intermetallic Ni₂Pt₃ [P-1, #2], double counting: fixed, kelvin: 600 / r²SCAN+DMFT at 600 K with a fixed double counting / proportion of states on the magnetic ions at the poorer edge of the DMFT band gap, defined as 0 if the gap is absent or set by a broad band 0.00 %